With PBEsol+D3(BJ), we obtain for zinc blende gallium mononitride [F$\bar{4}$3m] (sheared by +3% between the [110] and [001] axes) a strain energy per atom of 4.850 meV per atom and a shear stress of 4.630 GPa.